First-principles data

ZrHfN (space group Cmmm, #65) | r2SCAN | ΔH_f: -1.36 eV atom⁻¹
ZnNiCaSi2 (space group I-4m2, #119) | r2SCAN | ΔH_f: -0.49 eV atom⁻¹
ReLiN2 (space group P63/mmc, #194) | r2SCAN | ΔH_f: -0.67 eV atom⁻¹
Nb2NCl2 (space group R-3m, #166) | rev-vdW-DF2 | ΔH_f: -1.26 eV atom⁻¹